Simulation summary

- CaYRhGa (Amm2), (010) surface, 6.0 Å film: hybrid DFT (HSE06) calculated band gap 0.0 eV
- Mn₂ZnC (11-20) surface (R3m), 7.0 Å film: hybrid DFT (HSE06) calculated band gap 0.0 eV
- RhPd₆Pt₂ (Immm): hybrid DFT (HSE06) calculated band gap 0.0 eV
- Co₂AuCuSn₄ (P-3m1): DFT (r2SCAN) calculated band gap 0.0 eV
- CaCoNi₂Ga₄ (11-20) surface (R-3m), 6.0 Å film: DFT (r2SCAN) calculated band gap 0.0 eV
- LaPtSbO₆ (11-20) surface (P312), 10.5 Å film: hybrid DFT (HSE06) calculated band gap 2.4 eV
- NbW₂S₅Te (Cm), two-dimensional (2D) nanosheet, 2 layers: rVV10 calculated band gap 0.0 eV
- LaYAl₂ (I4/mmm): hybrid DFT (HSE06) calculated band gap 0.0 eV
- Cu₃NiAl₄ (P4/mmm): DFT-PBEsol calculated band gap 0.0 eV
- LaPdIn (P-62m), (10-10) surface, 6.6 Å film: hybrid DFT (HSE06) calculated band gap 0.0 eV
- Sc₃AuO₆ (1 0 0) surface (P-1), 12.7 Å film: DFT (LDA) calculated band gap 1.9 eV
- BaIr₂Sn₂, thin film exposing the (010) face, about 12 Å thick (on the ordered crystal's own axes), with Ge for the outermost Sn: hybrid DFT (HSE06) calculated band gap 0.0 eV
- Ti2VSn (P4/mmm), (110) surface, 7.0 Å film: hybrid DFT (HSE06) calculated band gap 0.0 eV
- IrRh₄In₅ (1 0 1) surface (P4/mmm), 12.2 Å film: hybrid DFT (HSE06) calculated band gap 0.0 eV
- TiGeO₄, thin film exposing the (100) face, about 9 Å thick (on the ordered crystal's own axes): hybrid DFT (HSE06) calculated band gap 4.1 eV
- Sc₃Te₄ (0 0 1) surface (C2/m), 6.3 Å film: hybrid DFT (HSE06) calculated band gap 0.0 eV